Simulation summary

PBEsol predicts that tetragonal NaAgO [P4_2/mmc, #131] has an energy relative to the F-43m order of -24.21 meV/atom.
LDA predicts that hexagonal Ta2Nb2MoRuN6 [P-6, #174] has a computed band gap of 0.00 eV.